Computed values

Within r2SCAN, a Zn atom (bonded to 4 O; 3.54 Å from the defect) at interstitial H (charge -1; as H on metal; nearest metals Zn at 1.6 Å, Ga at 1.7 Å, Zn at 3.0 Å, Zn at 3.2 Å and Ga at 3.3 Å) in amorphous InGaZnO₄ (remark: such values missed their lab check; a learned potential made the glass; usually not the lowest form at this charge) is found to have a ⁶⁷Zn quadrupole coupling constant (C_Q) of -17.9 MHz and an asymmetry parameter of the nuclear quadrupole interaction of 0.62.